Simulation summary

MoCrO₆ in Amm2 was studied in optB88-vdW, where its effective mass of electrons equals 0.85 m₀.
Ba₂S₃ in I4₁md was studied in GLLB-SC (remark: doubtful), where its effective mass of electrons equals 0.71 m₀.
Within PBE+D3(BJ), ordered Mg₀.₅Zn₀.₅GeO₃ in R3 is found to have an effective mass of electrons of 0.27 m₀.
SrTi₂SnO₆ in P4/mmm was studied in DFT-PBEsol (remark: doubtful), where its effective mass of electrons equals 0.59 m₀.